Computed values

Task: estimate the B3LYP result for CaZr(AsO4)2 [I-4m2].
Answer: mean atomic volume 12.7 Å3/atom